Simulation summary

When Nb2Sn2Te3S3Se2 (space group Cm) is calculated with hybrid DFT (HSE06) (remark: doubtful: it includes the strain energy of another functional's geometry), the enthalpy of mixing ΔH_mix from the Pm end members NbSnS3Se and NbSnTe3Se is 15.81 meV atom⁻¹.